{"compound": "francium yttrium indium bromide Fr2YInBr6", "space_group": "Fm-3m, no. 225", "method": "r²SCAN+rVV10", "electron band mass [m0]": 0.80}
{"compound": "CoH2Br2", "space_group": "C2/m, no. 12", "method": "r²SCAN+U+rVV10", "electron band mass [m0]": 13.00}
{"compound": "indium gallium uranium chloride InGaUCl6", "space_group": "P-31c, no. 163", "method": "r²SCAN+U", "electron band mass [m0]": 36.00}
{"compound": "Ag2TiTeO6", "space_group": "R3", "method": "r²SCAN", "electron band mass [m0]": 0.50}
{"compound": "C20H18CdN2O10", "space_group": "P-1, no. 2", "method": "r²SCAN+rVV10", "electron band mass [m0]": 5.00}
{"compound": "Y2CdS4 thiospinel", "method": "r²SCAN+rVV10", "electron band mass [m0]": 0.28}
{"compound": "NaIn(CO3)2", "space_group": "R-3", "method": "r²SCAN", "electron band mass [m0]": 0.96}
{"compound": "sodium holmium scandium telluride Na3Ho2ScTe6", "space_group": "C2/m, no. 12", "method": "r²SCAN+rVV10", "electron band mass [m0]": 0.55}